Computed values

We ran DD-PBE0 on HSE06 geometries on C on Si's site next to a vacancy of Si in 4H-SiC (P63mc) (4H polytype, charge -2, spin 1, on the hexagonal site of Si and the quasi-cubic site of Si, about C1 symmetry, nucleus: C with 1 C at 1.57 Å and 2 Si at 1.89 Å, with the most spin) and found that its carbon-13 contact hyperfine coupling is 56.0 MHz, its dipolar ¹³C hyperfine coupling constant T (A∥ = a_iso + 2T) is 31.5 MHz and its spin-up minus spin-down electron count in the atom's Voronoi cell is 0.695 electrons.